Simulation summary

At the binary-encounter-Bethe (BEB) theory on Hartree-Fock orbitals with an ωB97M-V threshold level, gaseous InH3(NHMe2) (name: (dimethylamine)trihydridoindium) (remark: not checked against measurements) shows a total electron ionization cross section at 10 eV of 0.171 Å², a total electron ionization cross section at 12 eV of 1.01 Å², a total electron ionization cross section at 15 eV of 2.38 Å², a total electron ionization cross section at 20 eV of 5.11 Å², a total electron ionization cross section at 30 eV of 9.09 Å² and a total electron ionization cross section at 50 eV of 12.5 Å².
According to ωB97M-V//ωB97X-D3(BJ), gas-phase fragmentation of the IrO2Cl⁻ anion to O⁻ and neutral IrOCl (remark: not checked against measurements; unsure, as CCSD(T) disagrees) has a ΔE_diss(0 K) of 5.86 eV.
According to r2SCAN+rVV10, one Mo atom on free-standing monolayer 1H-MoS2 with one Mo vacancy (at its landing site) has an electrons lost by Mo according to Bader charge analysis of 1.33 e, an atomic moment of molybdenum by Hirshfeld analysis of 0.00 μB, a total spin magnetic moment of 0 μB, a nearest-neighbor Mo–S distance of 2.40 Å and a nearest-neighbor Mo-Mo distance of 3.17 Å.
At the optB88-vdW//r2SCAN+rVV10 level, the reaction [C2H4S]H* + RuO4 → [C2H4S]ORuO2(OH)* at a full inhibitor layer of ethanethiol (bound by EtSH → C2H5S* + ½ H2; 6.1 per nm²) on bare Cu(111) (1.48 nm² cell) (remark: not checked against measurements; a product has no bond to the surface, and might desorb; other bonds change too) shows an energy of the adsorbed products relative to the separated reactants of -1.45 eV.
According to rev-vdW-DF2//r2SCAN+rVV10, the etch reaction MgCl2(s) + DME(g) → MgCl2(DME)(g) (DME = 1,2-dimethoxyethane) of MgCl2 (bulk) (space group R-3m) (remark: only r2SCAN+rVV10 has a lab check's verdict) has a ΔE_rxn per atom removed (overall reaction) of 0.73 eV.
According to harmonic transition-state theory on optB88-vdW//rev-vdW-DF2, the reaction Ir(Cp)* → Ir* + (Cp)* on Al/Ir-terminated IrAl(110) (remark: the same calculation in rev-vdW-DF2 missed its lab check on barriers; DFT didn't follow the whole path) has a log10 k_f(200 °C) in s⁻¹ of -3.2, a log10 k_f(300 °C) in s⁻¹ of -0.5, a log10 k_f(400 °C) in s⁻¹ of 1.3 and a log10 of the reverse rate constant in s⁻¹ at 300 °C, per site at unit coverages of 9.3.
According to binary-encounter-Bethe (BEB) theory on Hartree-Fock orbitals with an ωB97M-V threshold, gaseous SiF3(OtBu) (name: (tert-butoxy)trifluorosilane) (remark: not checked against measurements) has a total electron ionization cross section at 100 eV of 15.5 Å², a total electron ionization cross section at 200 eV of 13.3 Å², a total electron ionization cross section at 500 eV of 8.29 Å² and a total electron ionization cross section at 1000 eV of 5.16 Å².
At the transition-state theory on r2SCAN-D4//PBE0-D3(BJ) level, the gas-phase reaction Y(EtCp)3 + HF → Y(EtCp)2F + EtCpH (remark: not checked against measurements; the reactants first form a complex; the barrier from the reactants' complex may be much higher; at the collision or kT/h limit) shows a log10 k_eff (s⁻¹) per molecule at 100 Pa co-reactant pressure and 200 °C of 6.9.
According to RPBE//r2SCAN+rVV10, the etch step (*Ge)(*Si)GeCl2 + HCl(g) → (*Si)GeCl3 + *GeH (HCl breaking the Ge-Ge back bond; once the site has reacted with 1 HCl) on Si0.5Ge0.5(100)-(2×1), with one Cl on each dimer atom (at the Ge that starts bonded to Cl at 2.17, Cl at 2.18, Si at 2.41 and Ge at 2.45 Å, whose 2.45 Å bond breaks, 1.22 nm² cell) (remark: not checked against measurements; includes the strain of a crowded layer; one random arrangement of the alloy) has an energy of adsorption before reaction (negative = favourable) of 0.08 eV and an E(product) − E(separated reactants) of 0.77 eV.
At the harmonic transition-state theory on optB88-vdW//rev-vdW-DF2 level, the elementary step Al(CH3)2Cl* → Al(CH3)Cl* + CH3* over the Al termination of θ-CuAl2(001) in the presence of 2.2 preadsorbed acac ligands per nm² (1.83 nm² cell, acac: acetylacetonate) (remark: the same calculation in rev-vdW-DF2 missed its lab check on clean surfaces' barriers; the layer has a lower arrangement that the search missed; the surface itself rearranges; any barrier to entering the layer is left out; may be too fast, as any rise to the separated fragments isn't counted) shows a base-10 logarithm of the reaction probability per incident gas molecule at 300 °C, if not blocked by the layer of -0.1.
According to optB88-vdW//rev-vdW-DF2, the reaction Ru(C6H6)(chd)(g) + 12 HCOOH(g) → Ru(s) + 24 CO(g) + 19 H2(g) (chd: 1,3-cyclohexadiene) (remark: this method missed its lab check, putting depositions too far uphill) has an E_elec(products) − E_elec(reactants) of 26.56 eV, a Gibbs free energy change at 200 °C for gaseous reactants and products each at 1 bar of 1.54 eV, a Gibbs free energy change at 300 °C for gaseous reactants and products each at 1 bar of -2.64 eV and a Gibbs free energy change at 400 °C for gaseous reactants and products each at 1 bar of -6.84 eV.
At the LAK on r2SCAN geometries level, a Ga atom (bonded to 6 O; 2.98 Å from the defect) at interstitial H (charge -1; as H on metal; nearest metals Ga at 1.5 Å, Ga at 2.9 Å, Ga at 2.9 Å, Ga at 3.0 Å and Ga at 3.3 Å) in a-Ga2O3 (remark: such values missed their lab check; a learned potential made the glass; usually not the lowest form at this charge) shows a C_Q(⁷¹Ga) of 8.3 MHz.
At the ωB97M-V//ωB97X-D3(BJ) level, the gas-phase reaction GeCl4(NH3)⁻ (weakly bound complex) → GeCl4⁻ + NH3 (remark: not checked against measurements) shows a ΔE_diss(0 K) of 0.24 eV.
According to ωB97M-V//ωB97X-D3(BJ), the gas-phase dissociation TaCl3(NEtMe) → TaCl3 + NEtMe (remark: not checked against measurements; a ground state's spin is unsure; spin-contaminated) has a dissociation energy at 0 K of 3.73 eV.
At the PBE0-D3(BJ)//ωB97X-D3(BJ) level, the gas-phase dissociative electron attachment e⁻ + GeMe3(OCH2CF3) → GeMe3 + OCH2CF3⁻ (remark: not checked against measurements) shows a thermochemical onset at 0 K of 1.63 eV.
At the optB88-vdW//rev-vdW-DF2 level, ethylcyclopentadienyl adsorbates on iridium (111) (supercell area of 1.61 nm²) (remark: not checked against measurements) shows a mean formation energy per adsorbate at 0.6 per nm², against CH4(g) and H2(g) of 4.70 eV, a mean formation energy per adsorbate at 1.2 per nm², against CH4(g) and H2(g) of 4.80 eV, a mean formation energy per adsorbate at 1.9 per nm², against CH4(g) and H2(g) of 4.87 eV, a mean formation energy per adsorbate at 2.5 per nm², against CH4(g) and H2(g) of 4.94 eV and a mean formation energy per adsorbate at 3.1 per nm², against CH4(g) and H2(g) of 5.52 eV.
At the r2SCAN on r2SCAN+rVV10 geometries level, the reaction Nb-O + H2O → Nb-OH + H-O of one molecule with one Nb-O bond in amorphous Nb2O5 (at one 1.91 Å bond picked as typical, with the attacked Nb bonded to 5 O, and the leaving O to 2 Nb at an angle of 151° to the bond) (remark: the same calculation in r2SCAN+rVV10 missed its lab check on reaction energies; a learned potential made the glass; other bonds change too; the search is unsure in glasses with a metal; the attacked bond doesn't fully break) shows an energy of reaction from the separated gas molecule and glass, negative when energetically favored of -0.32 eV.
At the HSE level, a nitrogen vacancy defect in GaN (total magnetic moment 1 μB for q = +2 and 0 μB for q = +1) (remark: one charge is never the lowest (negative U); such values missed their lab check) shows a FWHM at 0 K of the luminescence from electron capture by a centre of charge +2 of 0.41 eV.
According to LDA, wurtzite AlN alloyed with Be and Hf at 4.17% and 4.17% of the cation sites, respectively (zero pressure, single Al44Be2Hf2N48 SQS realization, lowest switching path found with all atoms free to move independently, 48 f.u.) (remark: not checked against measurements) has a barrier height for polarization switching of 84.6 meV per formula unit.
At the r²SCAN level, a Zn atom (bonded to 4 O; 3.96 Å from the defect) at interstitial H (charge -1; as H on metal; nearest metals Ga at 1.5 Å, In at 2.3 Å, Zn at 2.5 Å, Zn at 2.5 Å and Zn at 3.1 Å) in a-In–Ga–Zn–O with cation ratio In:Ga:Zn = 1:1:4 (remark: not checked against measurements; a learned potential made the glass; usually not the lowest form at this charge; includes a lasting rearrangement of the glass; without the cell's charged background, about 0.2 eV higher per unit of positive charge; with the core hole its sign may differ) shows an initial-state Zn 1s core-level binding energy shift relative to the Zn average in the defect-free film of -0.08 eV and an initial-state Zn 1s core-level binding energy shift relative to the same atom in the defect-free structure of 0.25 eV.
At the r2SCAN+rVV10 level, the polar Pca2₁ phase of ZrO2 with 12.5 cat.% Lu and 12.5 cat.% Ta (zero external stress, one special quasi-random Zr24Lu4Ta4O64 cell, domain-wall-free switching with interchange of the spacer and polar layers) shows a mean anion–cation relative displacement of 0.573 Å and an effective charge per anion over the polarisation reversal path of -1.96 e.
According to HSE06 on r2SCAN geometries, B-doped ZnO (P63mc, 2.78% of Zn sites substituted, 1.2×10²¹ cm⁻³) (periodic charge-neutral doping, pristine r2SCAN lattice constants, SOC not included) (remark: not checked against measurements) has an rms electron–defect scattering matrix element of the dopant multiplied by supercell volume Ω, for q = 0.60 Å⁻¹ at 1.05 eV from the conduction band edge of 59 eV Å³.
According to RPBE, an B interstitial located at the Sigma 5 (210)[001] symmetric tilt boundary in fluorite NiSi2 (solute concentration at the boundary of 1 atom/1.30 nm²) (remark: not checked against measurements; the fracture surfaces are metastable; the cut leaves faces that lie above the crystal's plain ones) has a Rice-Wang strengthening energy per solute atom (positive = strengthening, negative = embrittling), solute in its most stable site on either fracture surface of 0.36 eV.
According to GGA-PBEsol, Ni_5 adsorbed on pristine β-Mo2N(001) (lowest in energy among the flat-lying isomers) (remark: the flat form isn't level) has a shortest Ni-Ni distance in the cluster of 2.30 Å, a min. distance to a surface nitrogen atom of 1.81 Å, a net Bader charge of the cluster of -1.22 e, a cluster-projected net spin moment, Hirshfeld scheme of 0.0 μB and a cluster/support interaction energy with the isolated cluster kept at its adsorbed geometry (positive for attraction) of 14.64 eV.
According to r2SCAN+rVV10, La-doped m-Hf0.5Zr0.5O2 (P21/c), 6.25 cat% La, with 1.56% compensating O vacancies (-1% biaxial strain relative to the polar phase's (001) plane, lowest-energy orientation for this phase, one Hf15Zr15La2O63 SQS cell) has an effective number of nearest neighbors of O of 3.3 and a mean interatomic distance from O to its bonded neighbors of 2.130 Å.
According to CCSD(T)//ωB97X-D3(BJ), the gas-phase electron-impact dissociative ionization NiF(OH) + e⁻ → OH⁺ + NiF + 2e⁻ (remark: not checked against measurements) has a thermochemical onset at 0 K of 17.15 eV.
According to B2GP-PLYP-D3(BJ)//ωB97X-D3(BJ), the loss of one Ge atom from Ge(SiH3) to give SiH3 in the gas phase (remark: not checked against measurements; an atom's spin-orbit lowering may be too small) has a dissociation energy at 0 K of 2.35 eV.
At the HSE06-D3(BJ)//r2SCAN+rVV10 level, the reaction Ru(C5H5)* + H2 → RuH* + CpH on methylated amorphous SiO2 (a model of SiOCH), with 2.8 Si-CH3 and 1.4 OH per nm², carrying the product of O-H* + RuCp2 → O-Ru(C5H5)* + CpH (1.45 nm² cell) (remark: not checked against measurements; one patch of a glass that a learned potential made; the slab may have a lower form) shows an energy of the adsorbed products relative to the separated reactants of -0.07 eV, an overall reaction energy, separated reactants to separated products of 2.79 eV and a by-product desorption energy of 2.86 eV.
According to DD-PBE0 on r2SCAN geometries, an extra Li atom in organosilicate glass (SiCOH) with one methyl group to each Si (q = +1, E_F = E_g/2 above the VBM, average of the lowest-energy sites of all cells) (remark: not checked against measurements; the glass is a bond-switching model) has a formation energy with μ_Li set to the energy of an isolated Li atom of -3.26 eV.
At the LDA level, perovskite-phase BaTiO3 with 1 calcium substituted for titanium and 1 oxygen vacancy for every 8 formula units (lowest-energy config. found, stress = 0, SG Pm, pseudocubic a ≤ b ≤ c, single domain, 0 K, const. strain) (remark: the same calculation in r2SCAN+rVV10 missed its lab check; a lower form of the perovskite cell exists; a very soft mode makes the permittivity uncertain along one axis; functionals give different space groups; the cell is polar, so this may be a frozen ferroelectric's response) shows a mean static relative permittivity of 121, an ε_a(0) of 310, a static ε_r along b of 27.4 and a static relative permittivity along the c axis of 26.8.
At the RPBE on rescaled rev-vdW-DF2 geometries level, O diffusion toward the bulk at the Si-terminated IrSi(011) surface (axes b < a < c, 1.3 O atoms/nm², from its most stable site on the surface to that up to 2.15 Å deep) (remark: not checked against measurements) shows an overall activation barrier E_a (not ZPE-corrected) of 2.81 eV.
According to HSE, polar orthorhombic (Pca21) Hf0.5Zr0.5O2 with V on 12.5% of the cation sites and N on 6.25% of the anion sites (stress-free, one quasi-random Hf14Zr14V4O60N4 cell, single domain, axis 1 the long one and 3 along the polarization as counted from fluorite) (remark: not checked against measurements; the polar phase is strongly distorted) has a d33,f (clamped film, along c) of -6.37 pm/V.